r2SCAN+rVV10 predicts that (111)-oriented polar orthorhombic Hf$_{0.5}$Zr$_{0.5}$O$_2$ (space group Pca2_1) between short-circuited (0001)-oriented ruthenium electrodes (6 cation planes thick, ordered alloy, hcp Ru strained to fit the film, abrupt single-domain model, polarization counted from cubic fluorite, with Al in place of the metal of the electrode's first plane at its top interface) (remark: not checked against measurements) has an interface-averaged electron Schottky barrier in the up-polarized state minus that in the down-polarized state of -0.05 eV, an energy of the up-polarized state relative to the down-polarized state of 0.27 J/m² and a voltage on the top electrode that equalizes the depths of the two ferroelectric wells, to first order of -0.38 V.